Computed values

| Compound | Space group | System | Method | Remark | Result | expt. |
|---|---|---|---|---|---|---|
| orthorhombic Ga₃Al₄N₃As₄ | Imm2, orthorhombic | +2.25% shear strain between [010] and [001] | r2SCAN | - | average DOS within approximately ±0.4 eV of the Fermi level 0.100 states/eV per atom; E_strained − E_unstrained 1.943 meV/atom; shearing stress (τ) 1.636 GPa | - |
| rhombohedral NaBi₂TaO₆ | R3, rhombohedral | R3 order with 50% unlike pairs | HSE06 | - | E_rel (reference: R3 ordering, 100% unlike pairs) 30.88 meV/atom | - |
| hexagonal NaAuSe | P6₃/mmc, hexagonal | - | PBEsol | - | bulk modulus 42 GPa | - |
| Ge3Bi2Se3Te3 | R3m | - | r2SCAN+rVV10 | - | average volume per atom 27.9 A^3/atom | - |
| cubic SrBaHfVO₆ | F-43m, cubic | spins ferromagnetic | WC | - | average volume per atom 12.9 A^3/atom | - |
| Ti4S5Se2Te | P3m1 | - | r2SCAN+D3(BJ) | - | average volume per atom 21.0 A^3/atom | - |
| rhombohedral Ba₄SbO₆ | R-3c, rhombohedral | - | PBEsol | - | bulk modulus 79 GPa | - |
| orthorhombic AgAu₃Bi₄O₈ | Imm2, orthorhombic | - | PBEsol | - | hole eff. mass (directional harmonic avg.) 1.642 m₀ | - |
| trigonal Sc₂CdGeO₅ | P3m1, trigonal | on the lattice of Sc2ZnGeO5 | HSE06 | - | strong-absorption onset (α = 10 μm⁻¹) 3.242 eV; 589 nm reflectivity 17.84 %; RI at 589 nm 2.463; absorption index k at 589 nm 0.000; RI at 193 nm 2.820; absorption index k at 193 nm 1.418 | - |
| KNaLiAg3P2 | R3m | - | PET-MAD-S 1.6+D3(BJ) (machine-learned potential) | - | E_f -0.34 eV/atom | - |
| Pb3Be3S2Se4 | Cm | -1.5% uniaxial strain along [010] | r2SCAN | - | average volume per atom 24.9 A^3/atom | - |
| SrLa2SnO6 | R-3 | on the lattice of CaLa2SnO6 | G0W0+BSE | doubtful | electron–hole binding energy of the lowest direct excitonic state 0.793 eV; first bright exciton energy E_X 6.077 eV; n at 589 nm including e–h interaction 2.046 | - |
| MnPt6In | P4/mmm | +5.4% shear strain between [110] and [001] | r2SCAN-L | - | average DOS within approximately ±0.2 eV of the Fermi level 0.780 states/eV per atom; spin polarization ratio near the Fermi energy 11.20 %; largest single-site spin moment (m_max) 3.920 μB; E_strained − E_unstrained 11.11 meV/atom; shearing stress (τ) 4.098 GPa | - |
| trigonal LuInCr₂O₈ | P-3m1, trigonal | - | optB88-vdW | - | average volume per atom 16.9 A^3/atom | - |
| tetragonal MgBeSi₂As₄ | I-4, tetragonal | -3% biaxial strain in the (001) plane, other dimensions held | r2SCAN | doubtful | electron band mass 0.35 m₀ | - |
| triclinic Sb₉Se₄S₂ | P-1, triclinic | - | AM05 | - | average DOS within approximately ±0.4 eV of the Fermi level 0.334 states/eV per atom | - |
| orthorhombic Pb₂Ga₂O₅ | Immm, orthorhombic | on the lattice of Pb2Al2O5 | GW (G₀W₀@HSE06) | - | theoretical VBM–CBM gap 3.74 eV | - |
| tetragonal AlSc₄N₅ | I4/m, tetragonal | - | PET-MAD-S 1.6 (machine-learned potential) | without LO-TO splitting | highest-frequency Γ mode without LO–TO splitting 607 cm^-1 | - |
| paramontroseite vanadium dioxide | Pnma, orthorhombic | -2.4% biaxial strain in the (010) plane, other dimensions held | HSE06 | doubtful | theoretical VBM–CBM gap 0.72 eV | unstrained VO2 (P21/c): band gap 0.7 eV (300 K) |
| Ag2Zn3Ga3 | R32 | - | PET-OMat-S (machine-learned potential) | - | elastic constant C44 21.23 GPa; Voigt-Reuss-Hill Poisson ratio ν_VRH 0.389; polycrystalline longitudinal sound velocity 3.411 km s⁻¹; isotropic aggregate V_S 1.454 km s⁻¹; Debye characteristic temperature from elastic data 190.4 K | - |
| Ti4InCN2 | P-6m2 | - | MACE-MPA-0 (machine-learned potential) | - | lowest zone-center optical phonon frequency (negative if imaginary) 79.89 cm^-1 | - |
| KPtH3 | P63/mmc | - | PET-OMat-S (machine-learned potential) | - | elastic constant C44 4.17 GPa; Voigt-Reuss-Hill Poisson ratio ν_VRH 0.291 | - |
| CaAgAsS4 | I-4 | - | HSE06 | - | theoretical density 2.936 g/cc; nearest-neighbor distance averaged over all atoms 2.307 angstrom; length of lattice vector a 6.557 angstrom; lattice constant c 9.237 angstrom; average distance from the Ca site to its 4 nearest neighbors 2.766 angstrom | - |
| orthorhombic Ti₃C | Cmcm, orthorhombic | - | r2SCAN | - | E_f -0.43 eV/atom | - |